First-principles data

bixbyite In2O3, defect pair of a native O interstitial and interstitial H (O_i–H_i), charge +1, atom: In with 7 O at 2.12 to 2.35 Å, 2.2 Å from the defect by r2SCAN ΔSCF (remark: such values missed their lab check, which had only other elements) -> indium 3d core-electron binding energy minus its value at the same site in the defect-free lattice 0.73 eV, ΔE_B(In 3d) relative to the perfect-crystal In site average 0.75 eV, initial-state contribution to the In 3d core-level shift relative to the same site in the perfect crystal 0.70 eV, final-state relaxation contribution to the In 3d BE shift from the perfect-lattice value at the same site 0.03 eV
amorphous InGaZnO_x (In/Ga/Zn molar ratio 10/1/1), O atom (bonded to 2 In and 1 Zn; 1.75 Å from the defect) at interstitial H (charge +1; as a hydroxyl; nearest metals Zn at 2.2 Å, In at 2.5 Å, In at 2.6 Å, In at 2.7 Å and In at 2.9 Å) by LAK on r2SCAN geometries (remark: such values missed their lab check; a learned potential made the glass) -> ¹⁷O QCC (C_Q) 4.53 MHz
the reaction CH3CH2C(O)CHCCHC* → CH3CH2C(O)CHCCC* + H* on Ir(211) by harmonic transition-state theory on optB88-vdW//rev-vdW-DF2 (remark: the same calculation in rev-vdW-DF2 missed its lab check on barriers) -> log10 of the forward rate constant in s⁻¹ at 200 °C 4.2, log10 of the forward rate constant in s⁻¹ at 300 °C 5.9, log10 of the forward rate constant in s⁻¹ at 400 °C 7.1, log10 of the reverse rate constant in s⁻¹ at 300 °C, per site at unit coverages 5.7
S substituting for Ru at the Σ5 (210)[001] symmetric tilt grain boundary in CsCl-type RuAl, one solute atom per 1.19 nm² by RPBE (remark: not checked against measurements) -> Rice-Wang change in work of separation per solute atom, solute at its most stable site on either fracture surface (negative if embrittling) -1.26 eV
oxidation of the Ge–Si bond in the SiGe cluster model GeH2(SiH3)-SiH3 by H2O2 in aqueous solution, alternative to the lowest reaction path found, via single-step oxidation, 3 extra explicit waters, c(etchant) = 1 mol/L by LC-ωPBE-D3(BJ)/SMD//B3LYP-D4 (remark: this method missed its lab check; ωB97M-V's barriers for Ge and SiGe are far above those from measured etch rates) -> Gibbs energy of activation at 25 °C taken as the largest increase from the reactants or any preceding minimum 161.7 kJ mol⁻¹
CH2CH_ad → CH2C_ad + H_ad on RhSi(011) (MnP-type, Si-terminated, axes b < a < c) by RPBE//rev-vdW-DF2 -> barrier height from the adsorbed reactant to the transition state 1.45 eV
gaseous RhClBr⁺, triplet, cation of: bromochlororhodium by ωB97X-D3(BJ) (remark: a ground state's spin is unsure) -> Hirshfeld charge on Rh 0.72 e, Hirshfeld charge on Cl 0.07 e, Hirshfeld charge on Br 0.21 e, Hirshfeld N_α − N_β for the Rh atom 1.38, Hirshfeld N_α − N_β for the Cl atom 0.25, Hirshfeld N_α − N_β for the Br atom 0.37
reaction Rh(hfac)(CO)2(g) + 15/2 H2O2(g) → Rh(s) + 2 CF2O(g) + 5 CO2(g) + 7 H2O(g) + 2 HF(g), hfac: hexafluoroacetylacetonate by RPBE//rev-vdW-DF2 (remark: this method missed its lab check, putting depositions too far uphill) -> reaction energy (electronic) -25.64 eV, Δ_rG at 200 °C, p_i = 1 bar for every gas -30.92 eV, Δ_rG at 300 °C, p_i = 1 bar for every gas -31.95 eV, Δ_rG at 400 °C, p_i = 1 bar for every gas -32.97 eV